Calculated properties

Crystal & Symmetry & Case & Method & Remark & Result \\
\hline
amorphous In-Ga oxide (In:Ga = 1:2) & - & Ga atom (bonded to 4 O at 1.81 to 1.95 Å), defect-free, quenched sample 6 & HSE06 on r2SCAN geometries & such values missed their lab check; a learned potential made the glass & quadrupole coupling C_Q of ⁷¹Ga -23.7 MHz \\
interstitial O₂ in low-density a-InGaZnO₄ (4.75 g/cm³) & - & mean over sites beside voids, Fermi level at the conduction band minimum, against O2 gas & HSE06 & a learned potential made the glass; not checked against measurements, and a related check on crystals missed; without dispersion & formation energy (charge 0) -0.02 eV; formation energy (charge -1) -0.51 eV; formation energy (charge -2) -0.49 eV \\
free-standing 1T-HfS₂ monolayer with Zn at the Hf site & - & - & dielectric-dependent range-separated hybrid r2SCAN & such values missed their lab check & transition level above valence band (+2/0) 0.74 eV; transition level below conduction band (+2/0) 2.31 eV; transition level relative to the vacuum level (+2/0) -6.75 eV; transition level above valence band (0/-2) 1.52 eV; transition level below conduction band (0/-2) 1.54 eV; transition level relative to the vacuum level (0/-2) -5.98 eV \\
bixbyite In₂O₃ & Ia-3, No. 206 & Zn–F defect pair (Zn_In–Fᵢ), charge -1, spin 1/2, on the In site with 6 O at a mean 2.18 Å, about C1 symmetry, nucleus: In with 6 O at 2.15 to 2.24 Å, 4.51 Å from the atom with the most spin & r2SCAN on HSE06 geometries & - & quadrupole coupling eQVzz/h of ¹¹⁵In -107 MHz; net spin on the atom (in its Voronoi cell) 0.001 electrons \\
shorted metal-ferroelectric-metal structure of Pca2_1 Hf₀.₅Zr₀.₅O₂(001) with Ti-terminated TiN(111) as top and bottom electrodes & - & 8 cation planes thick, ordered alloy, rock-salt TiN strained to fit the film, abrupt single-domain model, polarization counted from cubic fluorite, with W in place of the metal of the electrode's first plane at its top interface, at the bottom electrode & PBEsol with a finer k-mesh on r2SCAN+rVV10 geometries & the same calculation in r2SCAN+rVV10 missed its lab check; includes any change in the interface's bonding & change in the electron barrier on polarization switching (pointing away from the electrode minus toward it) 0.49 eV \\
initially bare rutile SnO2(110), after replacing 3.1 O per nm² by 2 F each & - & reaction O(surface) + F2(g) → 2 F(surface) + 1/2 O2(g), 1.29 nm² cell & r2SCAN+rVV10 & not checked against measurements; sensitive to the slab's thickness & mean reaction energy (from zero up to this coverage) -5.17 eV \\
In-Ga-Zn oxide (amorphous, 2:1:3 metal atomic ratio) & - & Zn atom (bonded to 4 O; 2.08 Å from the defect) at an O vacancy (charge 0; the missing O was bonded to 1 Ga and 2 Zn; nearest metals Ga at 1.4 Å, Zn at 1.5 Å, Zn at 2.1 Å, Zn at 3.1 Å and In at 3.5 Å) & HSE06 on r2SCAN geometries & such values missed their lab check; a learned potential made the glass & quadrupole coupling C_Q of ⁶⁷Zn 14.9 MHz \\
reaction Al(Me-amd)I* → Al(Me-amd)* + I* on Al-terminated NiAl(100) & - & Me-amd: N,N'-dimethylacetamidinate & r2SCAN+rVV10//rev-vdW-DF2 & the same calculation in rev-vdW-DF2 missed its lab check & activation barrier from the adsorbed reactant 0.52 eV \\
GaN & - & F–Mn defect pair (F_N–Mn_Ga), charge -1, spin 5/2, about C1 symmetry, nucleus: Mn with 3 N at 2.04 to 2.09 Å and 1 F at 2.09 Å, part of the defect and with the most spin & DD-PBE0 on HSE06 geometries & not checked against measurements & quadrupole coupling eQVzz/h of ⁵⁵Mn 63.2 MHz \\
ordered Hf₀.₅Zr₀.₅O₂ & Pc, No. 7 & C–C defect pair (C_O–C_O), polar orthorhombic phase, Hf and Zr in alternate (001) planes, charge -1, spin 1/2, on the O site with 2 Hf and 2 Zr at a mean 2.19 Å and the O site with 2 Hf and 2 Zr at a mean 2.19 Å, about C1 symmetry, nucleus: O with 2 Hf at 2.06 to 2.13 Å and 1 Zr at 2.16 Å, 4.56 Å from the atom with the most spin & PBEsol on HSE06 geometries & this charge is never the stable one & isotropic ¹⁷O hyperfine coupling a -6.09 MHz; axial ¹⁷O hyperfine coupling b (A∥ = a + 2b) -1.27 MHz; quadrupole coupling eQVzz/h of ¹⁷O 1.54 MHz; net spin on the atom (in its Voronoi cell) 0.009 electrons \\
β-Si₃N₄ & P6₃/m, No. 176 & C–Ge defect pair (C_Si–Ge_Si), net spin 0 μB at charge -2 and 1 μB at charge -3, in a metastable form at charge -2 & HISS & one charge is never the lowest (negative U) & mass-weighted displacement ΔQ between the charge states (-2/-3) 5.56 amu^½ Å; largest displacement of an atom between the charge states (-2/-3) 0.90 Å \\
Si₂N₂O & Cmc2₁, No. 36 & C at the N position (C_N), net spin 0 μB at charge +1 and 1 μB at charge 0 & DD-r2SCAN & such values missed their lab check & emission width at 0 K (electron capture at charge +1) 0.64 eV \\
MgO & - & B–H defect pair (B_Mg–Hᵢ), charge +1, spin 1/2, about Cs symmetry, nucleus: O with 1 B at 1.51 Å and 5 Mg at 2.10 to 2.38 Å, 1.51 Å from the atom with the most spin, mean of 2 alike & DD-PBE0 on HSE06 geometries & this charge is never the stable one & isotropic ¹⁷O hyperfine coupling a -42.8 MHz; axial ¹⁷O hyperfine coupling b (A∥ = a + 2b) -9.44 MHz; quadrupole coupling eQVzz/h of ¹⁷O -4.42 MHz; net spin on the atom (in its Voronoi cell) 0.054 electrons \\
Ca segregated at the Σ5 (210)[001] symmetric tilt grain boundary in bcc Mo & - & one solute atom per 0.89 nm² & PBEsol & the same calculation in r2SCAN missed its lab check & segregation energy from a substitutional site in bulk Mo (negative if bound) (most stable site) -1.29 eV \\
RuSi & Pm-3m & Os migration by the vacancy mechanism, on Ru's site, paired with a vacancy of Ru, rich limits set by the pure elements or spontaneous vacancies, ignoring other compounds & r2SCAN & this method missed its lab check; sensitive to the numerical settings; diffusion in real samples may be far faster & activation energy of diffusion with equilibrium vacancies (Ru-rich) 5.69 eV; activation energy of diffusion with equilibrium vacancies (Si-rich) 5.42 eV \\
c-Ge (Fd-3m) at a substitutional Mn doping level of 6.8×10²⁰ cm⁻³ (atomic fraction 1.56%) & - & periodic array of neutral dopants, at the undoped r2SCAN lattice, no spin-orbit coupling, conduction band edge taken at L & TASK on r2SCAN geometries & not checked against measurements; its carriers are neither clearly free nor bound & energy of the conduction valley at Γ relative to the band edge (undoped host) -0.077 eV; change on doping in the energy of the conduction valley at Γ relative to the band edge 0.027 eV; energy of the conduction valley at 0.81 of the way from Γ to X relative to the band edge (undoped host) 0.439 eV; change on doping in the energy of the conduction valley at 0.81 of the way from Γ to X relative to the band edge -0.062 eV \\